Computed values

GeI2, two-dimensional structure | MS2 | calculated E_gap: 2.34 eV
Li2TiWO6 [R3], under uniaxial strain of +1.2% in the [0001] direction | mBJ | calculated E_g^dir: 3.771 eV